[PBEsol on HSE06 geometries] 3C-silicon carbide (F-43m, cubic), carbon-nitrogen pair (C(Si)–N(C)), 3C polytype, charge 0, spin 1/2, about C3v symmetry, nucleus: Si with 4 C at 1.87 to 1.94 Å, 3.05 Å from the atom with the most spin, mean of 6 alike (remark: the isotropic part lacks core polarization): isotropic part of the ²⁹Si hyperfine tensor = -6.47 MHz, ²⁹Si anisotropic hyperfine parameter b (with A∥ = a + 2b) = -1.55 MHz
[HSE] diamond cubic silicon (Fd-3m, cubic), zinc-sodium pair (Zn(Si)–Na(i)), charge 0, spin 1/2, about Cs symmetry, nucleus: Si with 3 Si at 2.33 to 2.40 Å, 1 Zn at 2.45 Å and 1 Na at 2.73 Å, 4.02 Å from the atom with the most spin, mean of 2 alike (remark: probably depends on the cell's size; rough, as it's sensitive to the k-mesh; the isotropic part lacks core polarization): isotropic part of the ²⁹Si hyperfine tensor = -6.52 MHz, ²⁹Si anisotropic hyperfine parameter b (with A∥ = a + 2b) = -4.08 MHz